CdPtSn (space group F-43m, cubic); DFT (r2SCAN); volumetric mass density 10.87 g/cc; average nearest-neighbor distance ⟨dNN⟩ 2.765 Å; cell parameter a 6.387 Å; average distance from the Cd site to its 4 nearest neighbors 2.765 Å
ordered ScAs0.5Sb0.5 (space group R-3m, rhombohedral), +0.75% biaxial strain in the (10-10) plane; PET-OMAD-S (machine-learned potential); atomic volume 22.2 Å^3/atom